With LDA, we obtain for the neutral Sb_Ga defect (site 3 of 5) in ordered Ga0.625Al0.375Sb [Cm, monoclinic] (vs. pure elements, 48 atoms/cell) (remark: doubtful: it includes the strain energy of another functional's geometry) an E_f of 1.56 eV.
With DD-RSH-CAM, we obtain for the As_O defect (site 1 of 2) in ScAlO3 perovskite [Pnma, orthorhombic] (sublattice concentration 1/24) a calculated energy gap between occupied and unoccupied states of 2.896 eV, a total spin moment per cell of 1 μB and a maximum spin magnetic moment on a single atom of 0.378 μB.